When rhombohedral Pb4STe3 (R-3m, no. 166) (R3m-ordered, unlike-pair fraction 12%) is calculated with GFN1-xTB (tight binding) (remark: doubtful: it includes the strain energy of another functional's geometry), the ΔE vs. R-3m order is 2.799 meV atom⁻¹.